Simulation summary

crystal, symmetry, case, functional, remark, result
ferroelectric LiNbO3, R3c, interstitial Mo, r²SCAN with HSE06 band edges, a lower state may be missing; a further charge may be stable; the guest may have taken a host atom's site, maximum stable charge state 6 e
zinc-blende InAs, F-43m, Sr on In's site, DFT-HSE06, this method missed its lab check, maximum stable charge state 0.00 e; lowest value of q among the stable charge states -1 e
monoclinic ZrO₂, P2₁/c, W replacing Zr, DFT-HSE06, -, maximum stable charge state 2 e; lowest value of q among the stable charge states -1 e
3C-SiC, F4̄3m, Cd replacing C, DD-RSH-CAM, a further charge may be stable, maximum stable charge state 4 e; lowest value of q among the stable charge states 0.00 e